Simulation summary

La12PdAuIn4 (space group P-62m, no. 189), (0001) biaxial strain, ε = -0.75%; BEEF-vdW; density of states within about 0.4 eV of the Fermi level: 1.440 states/eV per atom; energy relative to the unstrained cell: 0.187 meV/atom; mean in-plane stress, positive in tension: -0.264 GPa